DFT results

ZnAlSbTe [R3m] by r²SCAN and r²SCAN+rVV10 -> high-frequency dielectric constant ε∞ 9.02, ionic dielectric constant 2.03, refraction index 3.00, birefringence magnitude 0.033, sub-gap reflectivity R 0.250, electronic contribution to the polarizability 19.9 Å³ per formula unit
barium zinc fluoride [Pnma] by r2SCAN -> high-frequency dielectric constant ε∞ 2.42, ionic dielectric constant 8.72, refraction index 1.56, birefringence magnitude 0.028, sub-gap reflectivity R 0.047, electronic contribution to the polarizability 6.78 Å³ per formula unit; vs measured: BaZnF4 (Cmc21): refractive index 1.5155 (single crystal, middle principal value, along polar a axis (A21am setting))
RbW₃Cl₉ [P3̄] by r²SCAN+U and HSE06 -> high-frequency dielectric constant ε∞ 3.79, ionic dielectric constant 2.24, refraction index 1.95, birefringence magnitude 0.006, sub-gap reflectivity R 0.103, electronic contribution to the polarizability 39.2 Å³ per formula unit
monoclinic CeTaO4 [P21/c] by r²SCAN+U and HSE06 -> high-frequency dielectric constant ε∞ 4.46, ionic dielectric constant 33.3, refraction index 2.11, birefringence magnitude 0.049, sub-gap reflectivity R 0.128, electronic contribution to the polarizability 10.3 Å³ per formula unit
sodium stannate [C2/c] by r2SCAN -> high-frequency dielectric constant ε∞ 3.21, ionic dielectric constant 5.53, refraction index 1.79, birefringence magnitude 0.138, sub-gap reflectivity R 0.081, electronic contribution to the polarizability 7.30 Å³ per formula unit
MgRuO4 [P2/c] by HSE06 -> high-frequency dielectric constant ε∞ 6.53, refraction index 2.55, birefringence magnitude 0.530, sub-gap reflectivity R 0.191, electronic contribution to the polarizability 9.95 Å³ per formula unit
γ-stannous fluoride by r2SCAN -> high-frequency dielectric constant ε∞ 3.23, ionic dielectric constant 10.2, refraction index 1.80, birefringence magnitude 0.013, sub-gap reflectivity R 0.081, electronic contribution to the polarizability 5.59 Å³ per formula unit
CuCoP₂O₇ [P1] by r²SCAN+U and HSE06 -> high-frequency dielectric constant ε∞ 3.11, ionic dielectric constant 7.24, refraction index 1.76, birefringence magnitude 0.086, sub-gap reflectivity R 0.076, electronic contribution to the polarizability 11.9 Å³ per formula unit
alpha-sodium metavanadate [C2/c] by HSE06 -> high-frequency dielectric constant ε∞ 3.03, refraction index 1.74, birefringence magnitude 0.167, sub-gap reflectivity R 0.073, electronic contribution to the polarizability 6.67 Å³ per formula unit; vs measured: NaVO3 (β, metamunirite, Pnma): refractive index 1.78 (at 589 nm, least principal value)
AgTiF6 [P-1] by r²SCAN and HSE06 -> high-frequency dielectric constant ε∞ 2.73, ionic dielectric constant 6.45, refraction index 1.65, birefringence magnitude 0.172, sub-gap reflectivity R 0.060, electronic contribution to the polarizability 9.66 Å³ per formula unit
LaCuZnP₂ [P3m1] by r2SCAN -> high-frequency dielectric constant ε∞ 16.0, ionic dielectric constant 9.84, refraction index 4.00, birefringence magnitude 0.176, sub-gap reflectivity R 0.360, electronic contribution to the polarizability 19.2 Å³ per formula unit
BaAsO3 [P1] by HSE06 -> high-frequency dielectric constant ε∞ 2.97, refraction index 1.72, birefringence magnitude 0.060, sub-gap reflectivity R 0.070, electronic contribution to the polarizability 8.74 Å³ per formula unit
Sr₆MnIn(BO₃)₆ [P1̄] by r²SCAN+U and HSE06 -> high-frequency dielectric constant ε∞ 3.12, ionic dielectric constant 6.88, refraction index 1.77, birefringence magnitude 0.067, sub-gap reflectivity R 0.077, electronic contribution to the polarizability 38.1 Å³ per formula unit
Sr₃Ge₂B₆O₁₆ [P1̄] by HSE06 -> high-frequency dielectric constant ε∞ 2.84, refraction index 1.68, birefringence magnitude 0.049, sub-gap reflectivity R 0.065, electronic contribution to the polarizability 26.8 Å³ per formula unit
orthorhombic LuAP by HSE06 -> high-frequency dielectric constant ε∞ 3.69, refraction index 1.92, birefringence magnitude 0.029, sub-gap reflectivity R 0.099, electronic contribution to the polarizability 5.60 Å³ per formula unit; vs measured: refractive index 1.94 (298 K, Ce-activated)
dolerophanite (copper oxysulfate) by HSE06 -> high-frequency dielectric constant ε∞ 3.21, refraction index 1.79, birefringence magnitude 0.130, sub-gap reflectivity R 0.080, electronic contribution to the polarizability 9.65 Å³ per formula unit; vs measured: refractive index 1.88 (dolerophanite, at 589 nm, greatest principal value)
CdC7H2O6·3H2O [P1] by HSE06 -> high-frequency dielectric constant ε∞ 2.71, refraction index 1.65, birefringence magnitude 0.312, sub-gap reflectivity R 0.060, electronic contribution to the polarizability 20.8 Å³ per formula unit
SrHfSi₃O₉ [P6̄c2] by HSE06 -> high-frequency dielectric constant ε∞ 2.70, refraction index 1.64, birefringence magnitude 0.011, sub-gap reflectivity R 0.059, electronic contribution to the polarizability 16.4 Å³ per formula unit
vanadium oxydifluoride [P1] by HSE06 -> high-frequency dielectric constant ε∞ 3.35, refraction index 1.83, birefringence magnitude 0.230, sub-gap reflectivity R 0.086, electronic contribution to the polarizability 5.23 Å³ per formula unit
MgGaAlTe₄ [I4̄] by r²SCAN and r²SCAN+rVV10 -> high-frequency dielectric constant ε∞ 7.08, ionic dielectric constant 2.41, refraction index 2.66, birefringence magnitude 0.057, sub-gap reflectivity R 0.206, electronic contribution to the polarizability 35.8 Å³ per formula unit
thorium oxytelluride [P4/nmm] by HSE06 -> high-frequency dielectric constant ε∞ 7.61, refraction index 2.76, birefringence magnitude 0.390, sub-gap reflectivity R 0.219, electronic contribution to the polarizability 12.0 Å³ per formula unit
Mn3OF5 [C2/m] by r²SCAN+U and HSE06 -> high-frequency dielectric constant ε∞ 2.97, ionic dielectric constant 5.50, refraction index 1.72, birefringence magnitude 0.283, sub-gap reflectivity R 0.071, electronic contribution to the polarizability 10.6 Å³ per formula unit
NiSc₂SnO₆ [R3] by r²SCAN+U and HSE06 -> high-frequency dielectric constant ε∞ 4.10, ionic dielectric constant 9.47, refraction index 2.02, birefringence magnitude 0.039, sub-gap reflectivity R 0.115, electronic contribution to the polarizability 13.9 Å³ per formula unit
BaZn(SO₄)₂ [P3̄] by r2SCAN -> high-frequency dielectric constant ε∞ 2.72, ionic dielectric constant 5.68, refraction index 1.65, birefringence magnitude 0.008, sub-gap reflectivity R 0.060, electronic contribution to the polarizability 13.9 Å³ per formula unit